Simulation summary

[ωB97X-D3(BJ)] gaseous W(CO)2(N2)⁺, quartet, cation of: dicarbonyl(dinitrogen)tungsten: zero-point vibrational energy (ZPVE) = 0.650 eV, lowest harmonic vibrational wavenumber = 56 cm^-1, highest harmonic vibrational frequency = 2453 cm^-1
[rev-vdW-DF2] Cr_W–H_ad complex in free-standing monolayer 2H-WS2 (remark: a lower bound, as the guest's own compounds aren't counted; not checked against measurements): charge-neutral defect formation energy for tungsten-rich growth, with chromium from the body-centered cubic metal and hydrogen from H2 gas = 1.72 eV, charge-neutral defect formation energy for sulfur-rich growth, with chromium from the body-centered cubic metal and hydrogen from H2 gas = -0.77 eV
[ωB97X-D3(BJ)] gaseous Ca(allyl)⁺, singlet, cation of: (allyl)calcium: smallest calcium–carbon internuclear separation (central atom to ligand) = 2.400 angstrom, largest Ca–C separation between centre and ligand = 2.474 angstrom
[B3LYP-D4/C-PCM with 12 explicit outer waters] [Bi(NH3)3(H2O)3]³⁺(aq), roughly octahedral, singlet: average Bi–NH3 bond length = 2.378 angstrom, average Bi–OH₂ bond length = 2.617 angstrom, hydrogen-bond number N_HB (donor: solute, acceptor: outer waters) = 12, number of hydrogen bonds accepted from outer-sphere water molecules = 2
[scalar-relativistic r2SCAN] an isolated pair of neutral Na and Sc atoms, lowest electronic state found, the interaction energy over the bare nuclei's repulsion (remark: not checked against measurements): Coulomb screening function at an internuclear distance of 1.5 Å = 0.00401, Coulomb screening function at an internuclear distance of 1.6 Å = 0.00294, Coulomb screening function at an internuclear distance of 1.8 Å = 0.00162, Coulomb screening function at an internuclear distance of 2 Å = 0.000883, Coulomb screening function at an internuclear distance of 2.2 Å = 0.000415, Coulomb screening function at an internuclear distance of 2.4 Å = 0.000105
[PBEsol] α-quartz GeO2, H_i, in the lowest form on its migration path (remark: a rival form or path lies close; not checked against measurements): relaxation volume for q = +1, E_F at the VBM = -1.6 Å³, Ω_rel for q = +1 with E_F at the conduction-band minimum = 3.4 Å³
[r2SCAN ΔSCF] TiN(001)/amorphous SiO2/TiN(001) with an excess of 1.7 O atoms nm⁻², O atom (bonded to 1 Si at 1.63 Å and 1 Ti at 1.89 Å with an angle of 103°; 3.0 Å from the defect's centre; 2.1 Å into the amorphous SiO2 from the electrode's outer plane) at C on O's site (2.7 Å into the amorphous SiO2 from the electrode's outer plane) in a stack (remark: atoms' shifts narrowly missed their lab check; one small model of the interface; atoms move off their sites; the oxide's binding energies are probably too high): O 1s binding energy relative to the Fermi level, calibrated to one measured line = 530.38 eV
[ωB97M-V/SMD//B3LYP-D4] Si-Sn bond oxidation in SiGeSn (modeled as a SiH2(OH)-SnH3 cluster) by peracetic acid (PAA) in aqueous solution, 3 further explicit waters, etchant at 1 mol/L, an alternative to the lowest path found, multistep oxidation (remark: this method missed its lab check; the vibrations don't confirm a saddle): Gibbs energy of activation at 25 °C taken as the largest increase from the reactants or any preceding minimum = 79.1 kJ mol⁻¹
[r2SCAN-D4/SMD//B3LYP-D4 with no outer waters] the aqueous equilibrium [In(H2O)6]³⁺ + C3H4N2 ⇌ [In(C3H4N2)(H2O)5]³⁺ + H2O, ligand, in any protonation state: imidazole (remark: the same calculation in ωB97M-V/SMD missed its lab check; the method's mean absolute error on like measurements is 8.8 log units): log K for binding at 25 °C = 6.3
[r2SCAN-D4//ωB97X-D3(BJ)] gas-phase electron-impact dissociative ionization SnCl2I2 + e⁻ → Cl⁺ + SnClI2 + 2e⁻ (remark: not checked against measurements): minimum energy thermochemically required for the reaction at 0 K = 16.37 eV
[r2SCAN+rVV10] short-circuited Pt(110)/Pca2_1-Hf0.5Zr0.5O2(001)/Pt(110) heterostructure, 8 cation planes thick, ordered alloy, fcc Pt strained to fit the film, abrupt single-domain model, polarization counted from cubic fluorite, polarized from bottom to top, with one O moved from the film's outermost layer into the electrode at the top interface, one per 79 Å², neutral cell (remark: not checked against measurements; the electrode is strained by up to 5.7%; an electrode reconstructed; the defect is spread over several sites; includes a change in the film far from the defect; includes the electrode's rearranging; an unfinished lab check has two electrodes in the wrong order): net energy of relocating that O atom into the electrode = 3.06 eV
[HSE06 band edges on the r2SCAN+rVV10 line-up] a shorted capacitor of polar (Pca21) HfO2 (001) between N-ended NbN(111) electrodes, 8 cation planes thick, rock-salt NbN strained to fit the film, abrupt single-domain model, polarization counted from cubic fluorite (remark: this method missed its lab check; an electrode reconstructed): E_C − E_F at the interface that the polarisation points away from = 3.48 eV, n-type Schottky barrier with polarisation pointing towards the interface = 4.51 eV, hole SBH at the interface on the tail side of the polarization vector = 2.76 eV, hole barrier height for polarization directed toward the interface = 1.73 eV
[HSE06 on r2SCAN geometries] glassy InGaZnO4, Zn atom (neighbours O at 2.01, 2.03, 2.06 and 2.09 Å; H at 1.90 Å; nearest metal Zn at 2.86 Å; 1.9 Å from the defect) at an O vacancy holding one H (charge +1; as H on metal; the missing O was bonded to 1 In, 2 Ga and 1 Zn; nearest metals Zn at 2.0 Å, Ga at 2.2 Å, In at 2.3 Å, Zn at 3.3 Å and Ga at 3.4 Å) (remark: such values missed their lab check; a learned potential made the glass; includes a lasting rearrangement of the glass): ⁶⁷Zn C_Q = 13.6 MHz, η (EFG) = 0.66
[rev-vdW-DF2 with HSE06 band edges] sphalerite ZnTe, S_Te, with the pure elements as reservoirs (remark: not checked against measurements): defect formation enthalpy with the Fermi energy at midgap = -0.65 eV, equilibrium charge state for a mid-gap Fermi level = 0.00 e
[ωB97M-V/SMD//B3LYP-D4] intermediate in the aqueous oxidation of the Si-Si bond of SiHF-Si on an edge of a ten-atom cage cut from silicon and capped with H, as on a (100) face (a cluster model of silicon) by H2O2, 3 further explicit waters, etchant at 1 mol/L, multistep oxidation; at this point: adduct: Wiberg bond index of the Si–Si bond to the leaving group = 0.91, IAO atomic charge at the Si centre = 0.81 e, IAO charge on the leaving Si = -0.01 e, Wiberg bond index (WBI) for the new Si-O bond = 0.40
[r2SCAN + transition-state theory with r2SCAN vibrations] HfSi (Pnma), V_Hf-V_Si divacancy (remark: this method missed its lab check on diffusion in compounds; a lower path may exist): lg D of the migrating defect in the [100] direction (a axis), D in cm² s⁻¹, 300 °C = -21.0